Calculated properties

Task: estimate the PBEsol result for L12 Pt₃Sn [Pm3̄m] (biaxial ε∥ = -2%, (001) plane).
Answer: DOS within ~0.2 eV of EF 0.286 states/eV per atom, mean Fermi speed 3.314 10⁵ m/s, strain energy per atom 11.00 meV per atom and mean in-plane stress σ∥ (positive = tensile) -5.809 GPa

Q: What does r2SCAN+D3(BJ)-ATM give for PdGa₅ [P6̄2m] (remark: doubtful)?
A: The DOS within ~0.2 eV of EF is 0.334 states/eV per atom.

Task: estimate the LDA result for BaZn₅ [P6/mmm].
Answer: DOS within ~0.2 eV of EF 0.457 states/eV per atom

Task: estimate the r²SCAN result for CuAl₃ [Pm3̄m] (at the lattice parameters of TiAl₃).
Answer: DOS within ~0.2 eV of EF 0.346 states/eV per atom, mean Fermi speed 12.66 10⁵ m/s, direction-averaged Drude plasma frequency 10.58 eV and orientation-averaged ρλ product 6.258 10⁻¹⁶ Ω m²

Task: estimate the PBEsol result for Nb₅Ir [Cmmm].
Answer: DOS within ~0.2 eV of EF 0.582 states/eV per atom, isotropic shear modulus μ (Hill approximation) 86.31 GPa, Young's modulus (Voigt–Reuss–Hill average) 228.9 GPa, ν (Hill average) 0.326, longitudinal sound velocity vl (polycrystalline) 5.558 km s⁻¹ and shear sound speed (polycrystalline) 2.824 km s⁻¹

Q: What does r2SCAN+SOC give for Ta₃ZrW₂ [P4/mmm] (uniaxial strain ∥ [001]: +3%)?
A: The DOS within ~0.2 eV of EF is 0.906 states/eV per atom, the strain energy per atom is 8.744 meV per atom and the uniaxial tensile stress (negative in compression) is 5.191 GPa.

Task: estimate the HSE06 result for RuCoAl₂ [Cmmm].
Answer: DOS within ~0.2 eV of EF 0.235 states/eV per atom

Task: estimate the HISS result for Ti4Mo3Pt [Pmmm].
Answer: DOS within ~0.2 eV of EF 0.843 states/eV per atom